Simulation summary

Within optB88-vdW, CdPd<sub>5</sub>P (P4/mmm, tetragonal) is found to have an atomic volume of 16 A^3/atom. Within DFT (LDA), Mg3Zn2S4Te (P1) is found to have a hole conductivity effective mass (directional harmonic mean) of 0.493 m_0 and an alloy formation enthalpy from the I-4 parent compounds Zn<sub>5</sub>S<sub>4</sub>Te and Mg<sub>5</sub>S<sub>4</sub>Te of 23.57 meV/atom. Mg<sub>2</sub>CaTe<sub>3</sub> (Immm, orthorhombic) was studied in evGW0@r2SCAN (remark: doubtful: differences from other cells or methods may come from unequal k-meshes, smearings or other settings), where its calculated minimum vertical band gap equals 2.731 eV. Within DFT-r2SCAN, InAgZr<sub>2</sub> (P4/mmm, tetragonal) is found to have an intrinsic resistivity at 300 K of 32 μΩ cm. Ir<sub>4</sub>YSr (F-43m, cubic) was studied in r2SCAN-L, where its DOS within ~0.2 eV of E<sub>F</sub> equals 0.906 states/eV per atom. Within MACE-MPA-0 (machine-learned potential), Cu<sub>3</sub>Ru<sub>2</sub> (I4/mmm, tetragonal) is found to have an atomic volume of 13 A^3/atom. Within DFT-HSE06, Mg5PdIn (P4/mmm) (remark: doubtful: it includes the strain energy of another functional's geometry) is found to have a heat of formation of -0.3 eV/atom. Within PET-OMat-S (machine-learned potential), PtIrWV (Pmmm, orthorhombic) is found to have a lowest zone-center optical phonon frequency (negative if imaginary) of 66.95 1/cm.